Boltzmann equation in r2SCAN predicts that Al₆WO₁₂ (R-3, No. 148) (temperature: 300) has an orientationally averaged κ_lat at 300 K from r2SCAN of 6.6 W/(m K), a lattice contribution to the thermal conductivity along the least conducting axis at 300 K, calculated by solving the BTE with the r²SCAN functional of 6.17 W/(m K), a max/min LTC anisotropy at 300 K (DFT-r2SCAN + BTE) of 1.19, a mean ratio of phonon line width to phonon frequency at 300 K (DFT-BTE, r2SCAN) of 2.28 % and a relative coherence contribution to the lattice thermal conductivity at 300 K (BTE, r2SCAN) of 15.74 %. r2SCAN gives K₃TeSeSBr (Pm, No. 6) a shear modulus of 6 GPa and a Young's modulus E of 15 GPa. r2SCAN+rVV10 predicts that TbSb₂ (Cmce, No. 64) has a volume per atom of 27.5 Å³ per atom. r2SCAN+rVV10 predicts that K₂GeSb₂ (Ibam, No. 72) has a net magnetic moment μ of 0.00 Bohr magnetons per atom. r2SCAN predicts that MgAlB4 (P6/mmm) has a r2SCAN resistivity of a square wire of width 8 nm at 300 K of 17.3 μΩ cm. r2SCAN gives NdZn₂Ge₂ (I4/mmm, No. 139) a heat of formation of -0.46 eV/atom. Meep, on r2SCAN with the gap of HSE06 gives La3InO6 (Cmc21) a wire grid polariser extinction ratio (ER) at 193 nm of 15.1 dB and a wire-grid pass-axis transmission (193 nm) of 37 %. phonons alone in r2SCAN, at 300 K gives V3Mo2Tc3 (Pmmm) an electronic mean free path ℓ at T = 300 K calculated with r²SCAN of 18.4 nm.